First-principles data

| Formula | Symmetry | Method | Result |
|---|---|---|---|
| Y3Pt4Ga2 | C2/m | r2SCAN | elastic stiffness C11 132 GPa; elastic stiffness C12 127 GPa; elastic stiffness C13 97.8 GPa; elastic stiffness C22 184 GPa; elastic stiffness C23 124 GPa; elastic stiffness C33 138 GPa |
| Sc-Hf-Zn compound Sc₅HfZn₄ | P4/mmm | r2SCAN | elastic stiffness C11 132 GPa; elastic stiffness C12 49.9 GPa; elastic stiffness C13 64.8 GPa; elastic stiffness C33 115 GPa; elastic stiffness C44 77.8 GPa; elastic stiffness C66 63.1 GPa |